{"compound": "double perovskite La2ZnPtO6", "method": "vdW-DF", "remark": "doubtful", "CBM effective mass [m_e]": 1.27}
{"compound": "YScFe2CGe2 (010)", "space_group": "Cm", "system": "5.8 Å film", "method": "GGA-PBEsol", "workfunction [eV]": 4.2}
{"compound": "Sc2InAlN4", "space_group": "P4/mmm", "system": "(110) surface, 8.9 Å film", "method": "r²SCAN", "surface energy [J/m2]": 1.0}
{"compound": "cobalt nickel silicide (Co2NiSi3)", "system": "thin (11-20)-oriented layer, about 8 Å thick ({110} on the underlying cubic axes)", "method": "r2SCAN-L", "density of electronic states g(E) within roughly 0.2 eV on either side of the Fermi level [states/eV per atom]": 0.674}